Al3InS6 in R3, on the lattice of Sc3InS6
functional: evGW@r²SCAN
calculated E$_{g}$ (direct): 2.363 eV

InGaAl₄Sb₆ in No. 156
functional: GW (G₀W₀@r²SCAN)
calculated E$_{g}$ (direct): 0.978 eV

LiAgAl$_{2}$Se$_{3}$Te in P1, No. 1
functional: DFT-HSE06
calculated E$_{g}$ (direct): 2.948 eV

Cd4SbAsBr2 in I-4
functional: DFT-HSE06
calculated E$_{g}$ (direct): 1.374 eV

In$_{2}$Al$_{2}$P$_{3}$Sb in Pmm2, No. 25, on the lattice of In2Al2P3As
functional: DFT-HSE06
calculated E$_{g}$ (direct): 1.138 eV

SrCaTe2 in P4/mmm
functional: r²SCAN-L
calculated E$_{g}$ (direct): 1.968 eV

PbTiTeO$_{6}$ in P312, No. 149
functional: DD-PBE0
calculated E$_{g}$ (direct): 3.179 eV

CaMg$_{2}$Se$_{3}$ in Immm, No. 71
functional: N12-SX
calculated E$_{g}$ (direct): 3.155 eV

W$_{2}$SeS$_{2}$Te in Cm, No. 8, +0.5% uniaxial strain along [001]
functional: DFT-HSE06
calculated E$_{g}$ (direct): 0.995 eV

Mg$_{2}$SSe in P-4m2, No. 115, +2.4% uniaxial strain along [001], other dimensions held
functional: TASK
calculated E$_{g}$ (direct): 4.984 eV

Rb$_{4}$HClBr$_{2}$ in P2/m, No. 10, -3% uniaxial strain along [001]
functional: DD-r²SCANH
calculated E$_{g}$ (direct): 6.673 eV

Zn5Se3Te2 in C2/m, on the lattice of Sn5Se3Te2
functional: DFT-HSE06
calculated E$_{g}$ (direct): 1.316 eV

BaSiP$_{2}$O$_{8}$ in C2/m, No. 12
functional: DFT-HSE06
calculated E$_{g}$ (direct): 7.407 eV

Ba$_{2}$AlO$_{3}$Cl in P4/nmm, No. 129
functional: DFT-r2SCAN
calculated E$_{g}$ (direct): 4.104 eV

Ga$_{2}$AsSb in Pmn2$_{1}$, No. 31
functional: HISS+SOC
calculated E$_{g}$ (direct): 0.901 eV
experiment: GaAs0.5Sb0.5 (alloy, F-43m): band gap = 0.81 eV

MgHgZn$_{3}$S$_{5}$ in R3m, No. 160
functional: HSEsol
calculated E$_{g}$ (direct): 1.877 eV